{"formula": "CaFeSn(PO4)3", "sg": "R3c", "xc": "r2SCAN+U", "remark": "without LO-TO splitting", "top optical phonon [cm⁻¹]": 1221}
{"formula": "Ho2Ti2O7 pyrochlore", "xc": "r2SCAN", "remark": "without LO-TO splitting", "top optical phonon [cm⁻¹]": 792}
{"formula": "MgCd2O3", "sg": "P-3m1", "xc": "r2SCAN", "remark": "without LO-TO splitting", "top optical phonon [cm⁻¹]": 521}
{"formula": "Pr3ReO7", "sg": "Cmcm", "xc": "r2SCAN", "remark": "has imaginary modes; without LO-TO splitting", "top optical phonon [cm⁻¹]": 755}
{"formula": "LaAgP4O12", "sg": "P21/c", "xc": "r2SCAN", "remark": "without LO-TO splitting", "top optical phonon [cm⁻¹]": 1324}
{"formula": "Ba2PtO3", "sg": "Immm", "xc": "r2SCAN", "remark": "has imaginary modes; without LO-TO splitting", "top optical phonon [cm⁻¹]": 534}
{"formula": "LaCoAl4", "sg": "Pmma", "xc": "r2SCAN", "remark": "without LO-TO splitting", "top optical phonon [cm⁻¹]": 442}
{"formula": "Li2BaMnV2O8", "sg": "P-3", "xc": "r2SCAN+U", "remark": "without LO-TO splitting", "top optical phonon [cm⁻¹]": 881}
{"formula": "SrMn(CO3)2", "sg": "R-3", "xc": "r2SCAN+U", "remark": "without LO-TO splitting", "top optical phonon [cm⁻¹]": 1430}
{"formula": "Gd3FeAlS7", "sg": "P63", "xc": "r2SCAN", "remark": "without LO-TO splitting", "top optical phonon [cm⁻¹]": 481}
{"formula": "Ga2NpF6", "sg": "P-3m1", "xc": "r2SCAN+rVV10", "remark": "has imaginary modes; without LO-TO splitting", "top optical phonon [cm⁻¹]": 532}
{"formula": "Mo2O4(P2O7)", "sg": "Pnma", "xc": "r2SCAN", "remark": "without LO-TO splitting", "top optical phonon [cm⁻¹]": 1276}